Simulation summary

Within HSE06, the Ge5Si11 (100) surface (Cm) (GeSi3 termination above Ge2Si2, GeSi3 and GeSi3, from the bulk band edges) is found to have an electron affinity of 4.03 eV. Within HSE06, the CsTaB2O6 (110) surface (Pmn21) (BO2 termination above 2 O, from the bulk band edges) is found to have an electron affinity of 2.06 eV. Within r2SCAN, the NbFeSb half-Heusler (100) surface (half a layer of Fe termination above NbSb, from the bulk band edges) is found to have an electron affinity of 3.32 eV. Within r2SCAN, the (110) face of strontium rhodium fluoride (SrRh2F11) (I4/mcm) (4 F termination above Rh2F3 (out of Rh2F4) and 4 F, from the bulk band edges) is found to have an electron affinity of 8.68 eV. The (10-2) face of BaVO2(PO4) (P21/c) (O termination above O, from the bulk band edges) was studied in r2SCAN, where its electron affinity equals 4.41 eV. Within HSE06, the Ce2N2Se (0001) surface (P-3m1) (half a layer of Se termination above Ce, from the bulk band edges) is found to have an electron affinity of 4.86 eV. Within r2SCAN, the (001) surface of B (Pnnm) (ending in B over B and 3 B, from the bulk band edges) is found to have an electron affinity of 3.31 eV. Within HSE06, the anti-K2NiF4-type Sr4P2O (101) surface (half a layer of SrO termination above Sr, from the bulk band edges) is found to have an electron affinity of 0.77 eV.